{"formula": "CaLaS2", "sg": "P4/mmm", "case": "(110) surface, 17.2 Å film", "xc": "WC", "remark": "doubtful: it includes the strain energy of another functional's geometry", "surface energy [J m⁻²]": 0.59}
{"formula": "InAl3P3Sb", "sg": "R3m", "case": "(11-20) surface, 10.1 Å film", "xc": "PET-OMAD-S (machine-learned potential)", "surface energy [J m⁻²]": 0.71}
{"formula": "NiAgSe₃", "sg": "C2/m, No. 12", "case": "(010) surface, 11.6 Å film", "xc": "PBEsol", "surface energy [J m⁻²]": 0.85}
{"formula": "HfZrGa₂", "sg": "I4̄m2, No. 119", "case": "(100) surface, 9.6 Å film", "xc": "PBEsol", "surface energy [J m⁻²]": 2.21}
{"formula": "Mg4In3", "sg": "P63/m", "case": "(0001) surface, 7.9 Å film", "xc": "PET-OMat-S (machine-learned potential)", "surface energy [J m⁻²]": 0.37}
{"formula": "Zr₂Sb", "sg": "I4/mmm, No. 139", "case": "(100) surface, 10.2 Å film", "xc": "r²SCAN+SOC", "remark": "doubtful: it includes the strain energy of another functional's geometry", "surface energy [J m⁻²]": 1.58}
{"formula": "TaPt₂", "sg": "Pnma, No. 62", "case": "(001) surface, 4.3 Å film", "xc": "EAM (force field)", "surface energy [J m⁻²]": 2.33}
{"formula": "Li₂ZnGeO₄", "sg": "Pmn2₁, No. 31", "case": "(010) surface, 11.0 Å film", "xc": "vdW-DF2", "remark": "doubtful: it includes the strain energy of another functional's geometry", "surface energy [J m⁻²]": 0.62}
{"formula": "Y₄PtIn₃", "sg": "P4/mmm, No. 123", "case": "(110) surface, 5.0 Å film", "xc": "PBEsol", "surface energy [J m⁻²]": 1.02}
{"formula": "La4Y4Sc", "sg": "I4/mmm", "case": "(001) surface, 5.1 Å film", "xc": "MACE-MPA-0 (machine-learned potential)", "surface energy [J m⁻²]": 0.75}
{"formula": "Zr₂TiNbN₄", "sg": "P4mm, No. 99", "case": "(110) surface, 8.9 Å film", "xc": "vdW-DF3-opt2", "remark": "doubtful: it includes the strain energy of another functional's geometry", "surface energy [J m⁻²]": 1.59}
{"formula": "PdAsO4", "sg": "I41md", "case": "(110) surface, 6.9 Å film", "xc": "r²SCAN+D3(BJ)-ATM", "surface energy [J m⁻²]": 0.56}
{"formula": "Ti₄FeNi", "sg": "P4/mmm, No. 123", "case": "(101) surface, 11.3 Å film", "xc": "r²SCAN+rVV10", "surface energy [J m⁻²]": 2.72}
{"formula": "FeCo₂Ni", "sg": "R3m, No. 160", "case": "(112̄0) surface, 3.7 Å film", "xc": "EAM (force field)", "surface energy [J m⁻²]": 2.12}
{"formula": "BaAu₂InSn", "sg": "I4̄m2, No. 119", "case": "(100) surface, 9.3 Å film", "xc": "PBEsol", "surface energy [J m⁻²]": 0.74}
{"formula": "NpPd₃", "sg": "P6₃/mmc, No. 194", "case": "(0001) surface, 16.5 Å film", "xc": "LDA", "remark": "doubtful: it includes the strain energy of another functional's geometry", "surface energy [J m⁻²]": 1.70}
{"formula": "CsLaTe₂", "sg": "R3m, No. 160", "case": "(112̄0) surface, 7.0 Å film", "xc": "HSE06", "surface energy [J m⁻²]": 0.43}
{"formula": "β-LiSn", "sg": "I41/amd", "case": "(001) surface, 4.3 Å film", "xc": "HSE06", "remark": "doubtful: it includes the strain energy of another functional's geometry", "surface energy [J m⁻²]": 0.51}
{"formula": "AuZn₅", "sg": "P2₁/m, No. 11", "case": "(001) surface, 11.3 Å film", "xc": "HSE06", "remark": "doubtful: it includes the strain energy of another functional's geometry", "surface energy [J m⁻²]": 0.84}
{"formula": "Al₂O₃", "sg": "P2₁/c, No. 14", "case": "(001) surface, 5.0 Å film", "xc": "HSE06", "surface energy [J m⁻²]": 0.88, "experimental value": "Al2O3 (phase not stated): mean surface energy = 0.905 J/m² (face)"}
{"formula": "AcZnAsO", "sg": "P4/nmm, No. 129", "case": "(100) surface, 6.2 Å film", "xc": "r2SCAN", "surface energy [J m⁻²]": 0.95}
{"formula": "Y5N", "sg": "R-3m", "case": "(11-20) surface, 5.2 Å film", "xc": "PET-OMAD-S (machine-learned potential)", "surface energy [J m⁻²]": 1.06}
{"formula": "Cs₂TaF₂Br₄", "sg": "C2/m, No. 12", "case": "(110) surface, 12.2 Å film", "xc": "PBEsol", "surface energy [J m⁻²]": 0.06}
{"formula": "CeFe₂P₂", "sg": "I4/mmm, No. 139", "case": "(100) surface, 5.7 Å film", "xc": "HSE06", "remark": "doubtful: it includes the strain energy of another functional's geometry", "surface energy [J m⁻²]": 2.41}